formula, symmetry, method, ρ_calc [g/cm^3], formation energy with respect to competing phases [meV atom⁻¹], cohesive energy of the solid [eV/atom], measured
Cs2Te, #225, PBE, 3.58, -165, 2.32, Cs2Te (Pnma): density = 4.3 g/cm³ (pycnometric)